GW (G₀W₀@HSE06) predicts that In$_3$AlP$_2$As$_2$ in Cmm2 has a calculated smallest direct gap of 1.538 eV.
HSE06 gives CuBTeSe in Cc a calculated smallest direct gap of 1.943 eV, a hole mass (harmonic mean over directions) of 0.253 m_e, a shear modulus (Hill average) of 47.35 GPa, a Young's modulus (Hill average) of 119.1 GPa, a Poisson's ratio (Hill average) of 0.258 and a longitudinal speed of sound in a polycrystal of 4.894 km/s.
GW (G₀W₀@r²SCAN) gives Sn2PbSiO8 in Imm2 (on the lattice of Sn2GeSiO8) a calculated smallest direct gap of 3.329 eV.
AM05 predicts that CaAg2SiS4 in I222 has a calculated smallest direct gap of 1.021 eV.
r²SCAN+rVV10 predicts that PbAl$_4$Sb$_4$S in R3m has a calculated smallest direct gap of 1.060 eV.
r2SCAN gives Lu$_2$Sc$_3$AgSe$_8$ in R3m a calculated smallest direct gap of 1.672 eV.
r²SCAN50+SOC gives Li$_7$TaO$_6$ in R3 a calculated smallest direct gap of 9.720 eV.
MVS predicts that Bi2GeO5 in Cmc21 has a calculated smallest direct gap of 3.354 eV. Experimentally, Bi2GeO5 (orthorhombic, Cmc21) has an optical gap of 3.35 eV (powder, nanostructure, from absorption edge near 370 nm, nanosheet microflowers, UV-vis diffuse reflectance).
HSE06+D3(BJ) gives GeGaAsSe in P3m1 a calculated smallest direct gap of 1.179 eV and a hole mass (harmonic mean over directions) of 0.269 m_e.
HSE06 gives ordered Hg$_{0.25}$Mg$_{0.75}$Se in P$\bar{4}$3m a calculated smallest direct gap of 2.293 eV and a hole mass (harmonic mean over directions) of 0.421 m_e.
HSE06 gives Cd3Hg2Se5 in R3m a calculated smallest direct gap of 0.561 eV.
LDA predicts that Ag$_2$ScBO$_4$ in I$\bar{4}$ (in the unit cell of Ag$_2$AlBO$_4$) has a calculated smallest direct gap of 1.270 eV.
LDA predicts that InGa$_2$AlAs$_4$ in P3m1 (remark: doubtful: the gap is so narrow that the bands may be crossed or inverted) has a calculated smallest direct gap of 0.051 eV.
HSE06 predicts that BaSrCdAs$_2$ in Cmc2$_1$ has a calculated smallest direct gap of 1.212 eV.
M11 gives GaAl$_3$As$_2$PSb in Pm ((001) plane strained biaxially by -1%) a calculated smallest direct gap of 4.988 eV.
HSE06 gives rock salt ScN in Fm$\bar{3}$m ((110) plane strained biaxially by +3%) a calculated smallest direct gap of 1.821 eV, an energy relative to the unstrained cell of 30.70 meV/atom and a mean in-plane stress, positive in tension of 13.85 GPa. As measured, unstrained ScN (rock-salt, Fm-3m) has a smallest direct gap of 2.1 eV.